rhombohedral Mn3WZr2 (space group R-3m)
functional: r2SCAN
worst-axis resistivity scaling figure of merit ρ0 × λ: 19.3 ×10⁻¹⁶ Ω m²
spin polarization P of the electric current: 53 %